Simulation summary

| Crystal | Case | Method | Remark | Mean energy of the majority-spin V d level in the conduction band (above the valence band edge) [eV] | Bottom of the majority-spin V d level in the conduction band (above the valence band edge) [eV] | Top of the majority-spin V d level in the conduction band (above the valence band edge) [eV] | Filling of the majority-spin V d level in the conduction band [%] | Share on V of the majority-spin V d level in the conduction band [%] |
|---|---|---|---|---|---|---|---|---|
| V-substituted Si3Ge (P-4m2, 6.25% of Ge atoms replaced, dopant density 7.5×10²⁰ cm⁻³) | long-range-ordered alloy, regularly spaced neutral dopants, constrained to the pristine r2SCAN cell, no SO coupling | LAK on r2SCAN geometries | not checked against measurements | 1.43 | 1.19 | 1.96 | 0.0 | 50 |
| HfS2, P-3m1 phase, with 11.1% of Hf replaced by V (1.7 × 10^21 cm^-3) | ordered uncharged dopants in a bulk layered crystal, r2SCAN+rVV10-optimized lattice of the undoped material, spin-orbit effects ignored | HSE06 on r2SCAN+rVV10 geometries | not checked against measurements | 2.76 | 2.59 | 2.92 | 0.0 | 41 |
| V-substituted Si3Ge (P-4m2, 2.08% of Si atoms replaced, dopant density 7.5×10²⁰ cm⁻³) | ordered alloy, periodic neutral dopants, 2Si+2Ge neighbor site, undoped r2SCAN lattice parameters, site sym. mm2, w/o SOC | r²SCAN | not checked against measurements; another form is close in energy, and other methods may prefer it | 1.20 | 0.93 | 1.65 | 0.0 | 44 |
| 3C polytype of SiC (F-43m) in which vanadium substitutes for 1.56% of the silicon atoms (7.6×10²⁰ dopants per cm³) | neutral dopants in a periodic supercell, lattice constants fixed at the undoped r2SCAN values, -42m site symmetry, without SOC | TASK on r2SCAN geometries | not checked against measurements; another form is close in energy, and other methods may prefer it | 3.18 | 2.71 | 3.87 | 0.0 | 44 |